{"compound": "cubic BaO3Sn", "method": "DFT (PBE)", "calculated band gap [eV]": 0.46, "experiment": "band gap = 3.1 eV (perovskite)"}
{"compound": "CdCl2-type Cl2Co", "method": "r2SCAN+D4", "spin moment of Co [μB]": 2.60, "experiment": "ordered moment = 3.1 μB (rhombohedral, for Co, neutron diffraction)"}